First-principles data

rhombohedral PbMgB2O6 (No. 148); DFT-r2SCAN; bulk modulus B0 137 GPa
Sc6Pd7Al16 (R3m); DFT-r2SCAN; cell volume per atom 17 A^3/atom